Calculated properties

* Y2CuSe [Cmcm], (100) surface, 11.6 Å film: PET-OMAD-S (machine-learned potential) surface formation energy 1.12 J/m2
* Sc2Co6B [#225], neutral Co-on-B antisite (CoB), 36-atom supercell: GGA-PBEsol density of electronic states g(E) within roughly 0.4 eV on either side of the Fermi level 1.043 states/eV per atom, DOS spin polarization near EF -46.45 %, cell spin magnetic moment 21.22 μ_B, largest atomic spin magnetic moment 1.761 μ_B
* FeCo6Ni2(001) surface [#71], film 10.5 angstroms in thickness: GGA-PBEsol density of electronic states g(E) within roughly 0.2 eV on either side of the Fermi level 1.193 states/eV per atom, DOS spin polarization near EF -68.92 %, largest atomic spin magnetic moment 2.436 μ_B
* In3AlAs4 [R3m], neutral As interstitial, 48-atom cell, from the pure elements: SevenNet-0 (machine-learned potential) energy of formation 1.29 eV
* ScIn [#123], neutral Sc-on-In antisite (ScIn), 32-atom supercell: HSE density of electronic states g(E) within roughly 0.4 eV on either side of the Fermi level 0.680 states/eV per atom
* CaTi2Ir3 [P4/mmm]: r²SCAN density of electronic states g(E) within roughly 0.2 eV on either side of the Fermi level 0.499 states/eV per atom
* YPtPdIn [#216]: HSE12s density of electronic states g(E) within roughly 0.4 eV on either side of the Fermi level 0.410 states/eV per atom
* Ca2MnBr6 [#12], two-dimensional crystal, thickness of 2 layers: PBEsol+DMFT largest local d moment surviving at long times in the paramagnet 4.879 μ_B, instantaneous d-shell moment (maximum over sites) 4.891 μ_B
* Ba8Bi5Te [I-4], P substituting for Bi (site 2 of 2), 1 in 10: r2SCAN+rVV10 (remark: doubtful: it includes the strain energy of another functional's geometry) substitution energy 0.10 eV
* MgCdZn3Te5 [#160]: r²SCAN volume 30.9 A^3/atom
* SnSSe [#24], Se-site As (AsSe), 25% As substitution: TASK cell spin magnetic moment 1 μ_B, largest atomic spin magnetic moment 0.379 μ_B
* TiPd8 [#139]: MEAM (force field) elastic constant C44 73.50 GPa, Poisson's ratio (Hill) 0.377, polycrystalline longitudinal elastic wave velocity vl 4.788 km s⁻¹, speed of sound (shear waves, polycrystal) 2.130 km s⁻¹, Debye temperature from elastic constants 291.5 K